Computed values

The reaction AlMe3 → AlMe2* + Me* (AlMe3 = trimethylaluminium) at a full inhibitor layer of aniline (bound by aniline + OH* → C6H6N* + H2O; 4.5 per nm²), less one molecule per cell, on amorphous Al2O3 surface with an OH density of 7.2 nm⁻² (1.11 nm² cell, gas at 10 Pa) was studied in transition-state theory on r²SCAN+rVV10 (remark: not checked against measurements; one patch of a glass that a learned potential made; the slab has a lower form; with estimated vibrations), where its log10 of the frequency factor for reaction of the adsorbed molecule in s⁻¹ at 250 °C equals 8.5 and its decadic logarithm of the rate coefficient in s⁻¹ for reaction out of the adsorbed state at 250 °C equals 3.7.
Within rev-vdW-DF2, atomic H adsorbed on Ru/Si-terminated RuSi(110) (CsCl structure) (0.97 nm² cell) is found to have an eΦ at an adsorbate coverage of 1.0 per nm² of 5.17 eV, an adsorbate Bader charge, averaged over the adlayer, at 1.0 adsorbates/nm² of -0.15 e, an eΦ at an adsorbate coverage of 4.1 per nm² of 5.22 eV, an adsorbate Bader charge, averaged over the adlayer, at 4.1 adsorbates/nm² of -0.14 e, an eΦ at an adsorbate coverage of 6.2 per nm² of 5.40 eV and an adsorbate Bader charge, averaged over the adlayer, at 6.2 adsorbates/nm² of -0.14 e.
CaCu5-type YCu5 (averaged over orientations, single crystal with fully diffuse surfaces) was studied in RPBE + a Boltzmann size-effect model (remark: not checked against measurements; its bulk resistivity comes from a calculation that missed its lab check), where its resistivity of a 5 nm wide square wire at 295 K equals 34.7 μΩ·cm, its resistivity of a 10 nm wide square wire at 295 K equals 22.7 μΩ·cm, its resistivity of a 20 nm wide square wire at 295 K equals 16.7 μΩ·cm and its resistivity of a 50 nm wide square wire at 295 K equals 13.2 μΩ·cm.
Within hybrid DFT (HSE06), Ge on Y's site in cubic Y2O3 in Ia-3 (in its lowest form at each charge) (remark: not checked against measurements) is found to have a V_rel (q = -1, EF = VBM) of 5.9 Å^3, a V_rel (q = -1, EF = CBM) of 1.3 Å^3, a biaxial strain coefficient of the defect formation energy ((001) plane, tensile positive), lowest value over all orientations, charge state -1, Fermi energy at the valence-band edge of -76 meV/%, a max. slope of formation energy vs. (001) biaxial tensile strain across orientational variants of the defect, q = -1, EF = VBM of -27 meV/%, a dE_f/dε for uniaxial stress ∥ [110] (ε > 0 in tension, q = -1, EF = E_VBM, min. over orientations) of -40 meV/% and a maximum strain derivative of the defect formation energy over orientations, uniaxial tension along [110], charge state -1, Fermi level at the VBM of 8 meV/%.
tricarbonyl(2,3-dimethylbutadiene)ruthenium adsorbed on amorphous Si2N2O with 1.7 NH2, 3.4 OH and 3.4 NH per nm² (coverage 0.85 per nm², intact) was studied in r²SCAN+rVV10 (remark: one small patch, and a learned potential made the glass; the surface is metastable, as it has a lower form), where its minimum non-bonding separation of adsorbate H from surface O equals 2.36 Å and its largest change in Ru-C bond length on adsorption equals 0.023 Å.
Within DFT (r2SCAN), Cl substituting for Si at the coincidence interface of B20 CoSi(001) with Ta-terminated WC-type TaN(0001) (substituting for Si 0.7 Å from the interface plane, one solute atom per 1.54 nm², matched at 8:21 surface cells, rotated by 0°, TaN strained by -0.5% and -1.5%) (remark: not checked against measurements; an idealized interface, with no sites tried inside the TaN; the host has moments that may be an artifact; the interface was relaxed in a higher electronic state) is found to have a segregation energy E_seg (zero: solute substituting in bulk CoSi, negative: bound) of -2.03 eV.
Within PBE0-D3(BJ)//ωB97X-D3(BJ), the gas-phase dissociative electron attachment e⁻ + GeCl2(NCMe) → GeCl2⁻ + MeCN (NCMe: acetonitrile) (remark: not checked against measurements) is found to have a minimum energy thermochemically required for the reaction at 0 K of -0.98 eV.
Within HSE06-D3(BJ)//r²SCAN+rVV10, the reaction Mo(NMe2)4 → Mo(NMe2)3* + NMe2* (opening one of the surface's Si-Si bonds; Mo(NMe2)4 = tetrakis(dimethylamido)molybdenum) on Si(100)-(2×1):H with one H per dimer atom (1.18 nm² cell) (remark: r2SCAN+rVV10 missed its lab check on barriers; a higher saddle may lie on the way; a structure isn't fully relaxed; an unconfirmed saddle) is found to have a ΔE‡ relative to the separated reactants of 0.26 eV.
a Si dangling bond (backed by two O and one Ge) with added Cl near the interface of SiO2 on Ge(001) (1.1 Å into the amorphous SiO2 from interface 2) was studied in HISS (remark: one site in one model; a nearby site is lower; a lower state of another sort isn't counted; the site was built around H, so may be tight; a lower structure may be missing; not checked against measurements), where its chlorine binding energy (positive when bound, relative to the free atom) for a charge-conserving reaction at q = 0 equals 4.41 eV.
AlMe3 adsorbed on amorphous SiO2 with 4.1 Si-CH3 per nm² (coverage 0.69 per nm², intact) was studied in ωB97M-V//r²SCAN+rVV10 (remark: not checked against measurements; one small patch, and a learned potential made the glass; at best metastable, as a reacted form is lower in r2SCAN+rVV10), where its adsorption energy relative to ½ Al2Me6 equals -0.37 eV.
Within RPBE, the Σ39 (752)[-111] symmetric tilt grain boundary in fcc Cu (remark: not checked against measurements) is found to have a separation energy of 1.93 J/m².
gaseous CF3Br (name: bromotrifluoromethane) was studied in PBE0-D3(BJ)//ωB97X-D3(BJ) (remark: a structure keeps a stray imaginary mode), where its adiabatic ionization energy equals 11.19 eV.
The reaction HCl(g) → Cl(surface) + 1/2 H2(g) on initially bare Ag(100), after adsorbing 18.1 Cl per nm² (1.33 nm² cell) was studied in r²SCAN+rVV10 (remark: this method missed its lab check; a rebuilt layer, which a real surface needn't reach), where its mean reaction energy between zero coverage and this coverage equals -0.55 eV.
Within RPBE on rev-vdW-DF2 geometries, single Ti atom on freestanding 1H-phase NbS2 monolayer with two S vacancies on opposite faces at nearest sites (remark: the same calculation in r2SCAN+rVV10 missed its lab check) is found to have a transition-state energy relative to the isolated atom, for passage through the sheet of -3.88 eV and an energy at the top of the pass-through path measured from the adatom state on the pristine monolayer of 2.38 eV.
Si-substituted GaN (P63mc, Ga-site dopant fraction 2.78%, dopant concentration 1.2×10²¹ cm⁻³) (periodic array of neutral dopants, at the undoped r2SCAN lattice, no spin-orbit coupling) was studied in HSE06 on r²SCAN geometries (remark: this method missed its lab check), where its calculated change in Eg with doping (host-like valence edge to host-like conduction edge) equals -0.127 eV.
Ce-doped polar orthorhombic (Pca2_1) HfO2 with Ce on 6.25% of cation sites, the dopants filling adjacent cation planes normal to the polar phase's c axis in turn (stress-free, Hf30Ce2O64 cell) was studied in DFT-LDA (remark: not checked against measurements), where its BH equals 234 GPa and its G_VRH equals 114 GPa.
The reaction Zr-O + HCl → Zr-Cl + H-O of one molecule with one Zr-O bond in amorphous ZrO2 (at one 2.05 Å bond picked as typical, with the attacked Zr bonded to 7 O, and the leaving O to 3 Zr at angles of 98° and 140° to the bond) was studied in r²SCAN+rVV10 (remark: a learned potential made the glass; other bonds change too; the molecule falls apart with no barrier; the attacked bond doesn't fully break; includes a lasting rearrangement of the glass), where its ZPVE contribution to the reaction energy ΔEr (w.r.t. the gas-phase reactant and guest-free glass) equals 0.17 eV.
Within r²SCAN+rVV10, the etch step (*Ge)(*GeCl)(*Si)SiCl + H(g) → (*Ge)(*Si)SiHCl + *GeCl• (H• breaking the Si-Ge dimer bond, from the Si side) on Si0.5Ge0.5(100)-(2×1), with one Cl on each dimer atom (1.22 nm² cell) (remark: one random arrangement of the alloy) is found to have a zero-point correction to ΔEr, infinitely separated reactants to product of 0.20 eV.
the Cl adatom on free-standing monolayer SnSe (puckered) was studied in r²SCAN+rVV10 + SOC (remark: such values missed their lab check), where its (1+/1−) transition level above the valence band equals 0.26 eV, its (1+/1−) transition level below the conduction band equals 1.04 eV and its Fermi-level position of the +1/-1 charge-state transition, with the vacuum level as zero equals -4.38 eV.
Within r²SCAN-D4//ωB97X-D3(BJ), the gas-phase ion-pair formation e⁻ + W(NtBu)2(NMe2)2 → W(NtBu)2(NMe2)⁺ + NMe2⁻ + e⁻ (remark: not checked against measurements) is found to have a minimum energy thermochemically required for the reaction at 0 K of 9.53 eV.
Within LAK on r²SCAN geometries, 4H-SiC (P63mc) with Al on 6.25% of the Si sites (3.0×10²¹ cm⁻³) (periodic array of neutral dopants, site beside 4 C (hexagonal), at the undoped r2SCAN lattice, site symmetry 3m, no spin-orbit coupling) (remark: not checked against measurements; another form is close in energy, and other methods may prefer it) is found to have an rms hole–defect scattering matrix element of the dopant multiplied by supercell volume Ω, for q = 1.18 Å⁻¹ at 0.60 eV from the valence band maximum of 70 eV Å³.
Within ωB97M-V/SMD//B3LYP-D4, the aqueous cleavage of the B-N bond of B(OH)2-NHB(NH2)2 (a cluster model of boron nitride) by H3PO4 (3 further explicit waters, etchant at 1 mol/L, associative path) (remark: this method missed its lab check) is found to have an E_elec(RC) rel. to isolated reactants of -74.0 kJ mol⁻¹, an electronic energy of TS1 (B–O bond formation) relative to the isolated reactants of -41.9 kJ mol⁻¹, an Eel(INT1, adduct) − Eel(separated reactants) of -57.1 kJ mol⁻¹, an electronic energy of TS2 (H transfer) relative to the separated reactants of -38.0 kJ mol⁻¹, an electronic energy of the second reaction intermediate (adduct) measured from the reactants at infinite separation of -76.6 kJ mol⁻¹ and a relative electronic energy of TS3 (B-N scission, separated reactants set to zero) of -58.8 kJ mol⁻¹.
A self-supporting film (orientation (001), thickness 0.78 nm) of molybdenum silicide (MoSi2) in I4/mmm (6 atomic layers, both faces Si-terminated and cut 1.29 Å above the next Mo layer, with 9.7 H atoms/nm² adsorbed in an ordered layer on the top face, 300 K, current along [010], by projection on atomic spheres) was studied in DFT (r2SCAN), where its ballistic conductance fraction on the H adatoms equals 0.6 %, its fraction of the ballistic conductance carried by layer 1 from the top (Si) equals 3.2 %, its fraction of the ballistic conductance carried by layer 2 from the top (Mo) equals 45.1 %, its fraction of the ballistic conductance carried by layer 3 from the top (Si) equals 1.9 %, its fraction of the ballistic conductance carried by layer 4 from the top (Si) equals 2.6 % and its fraction of the ballistic conductance carried by layer 5 from the top (Mo) equals 37.3 %.
the reaction Si(CH3)(N(C(CH3)(NCH3))(CH3))* → SiN(C(CH3)(NCH3))(CH3)* + CH3* on Co(0001) was studied in rev-vdW-DF2, where its stretched Si-C bond length in the TS geometry (bond breaking) equals 2.29 Å, its ν_imag of the transition state (magnitude, slab frozen) equals 181 cm⁻¹, its q_ads(TS), net Bader charge equals 0.09 e and its ZPE difference between transition state and initial state equals -0.05 eV.